According to r2SCAN+rVV10, NO on Ru(0001) with one hcp-hollow O per four surface Ru atoms in a (2×2) arrangement (coverage 0.99 per nm², intact) has a net atoms-in-molecules (Bader) charge on the adsorbate of -0.28 e, a ΔΦ of 0.00 eV and an adsorbate spin magnetic moment from Hirshfeld partitioning (absolute value) of 0.00 μ_B.
According to rev-vdW-DF2, Mo((CH3)3CN)2Cl adsorbed on Mo(110) (remark: some starts fell apart, so it may be short-lived) has a net QTAIM charge on the adsorbate of -1.50 e, a change in work function due to adsorption of one adsorbate per 1.75 nm² of -0.97 eV and a highest harmonic wavenumber of the adsorbate of 3015 1/cm.
At the r2SCAN+rVV10 level, HfCp2Me2 adsorbed on α-cristobalite SiO2(101) with 2.4 OSiMe3 and 2.4 OH per nm² (coverage 0.61 per nm², intact) (remark: one of several forms of this termination) shows a net atoms-in-molecules (Bader) charge on the adsorbate of 0.00 e and a vacuum level shift upon adsorption of 0.25 eV.
At the rev-vdW-DF2 level, additional N adatom on Rh(111) already carrying 6.0 N atoms/nm² (1.01 nm² cell) (remark: the layer rearranges into a lower form than its reference) shows a net QTAIM charge on the adsorbate of -0.63 e, a Δφ on adsorption of 0.07 eV and a highest harmonic wavenumber of the adsorbate of 562 1/cm.